DFT results

formula; symmetry; case; functional; remark; substitution energy [eV]
Pd2BiTe3; P-3m1, No. 164; Mo incorporated on the Bi sublattice (Mo_Bi), sublattice concentration 1/6; DFT-LDA; doubtful: it includes the strain energy of another functional's geometry; 3.37
TaMoN; P4/nmm, No. 129; Sb incorporated on the Mo sublattice (Sb_Mo), sublattice concentration 1/8; AM05; doubtful: it includes the strain energy of another functional's geometry; 2.77
Mg6In2N; P4/mmm, No. 123; Al incorporated on the In sublattice (Al_In), sublattice concentration 1/8; OFR2; doubtful: it includes the strain energy of another functional's geometry; 0.44
α-OsP4; -; Mn incorporated on the Os sublattice (Mn_Os), sublattice concentration 1/6; DFT (r2SCAN); -; 0.94
Mg4CuGa; I422, No. 97; Ag incorporated on the Mg sublattice (Ag_Mg), sublattice concentration 1/16; DFT (PBEsol); doubtful; -0.01
Ta4W3Ir; Pmmm, No. 47; Zr incorporated on the Ta sublattice (Zr_Ta) (next to 2 Ir and 6 W), sublattice concentration 1/16; DFT (PBEsol); -; 0.32
V5W4; P-3m1, No. 164; Mo incorporated on the W sublattice (Mo_W) (next to 8 V), sublattice concentration 1/16; DFT (r2SCAN); -; -0.10
eulytite (Bi4Si3O12); -; Hg incorporated on the Bi sublattice (Hg_Bi), sublattice concentration 1/8; hybrid DFT (HSE06); doubtful: it includes the strain energy of another functional's geometry; 4.97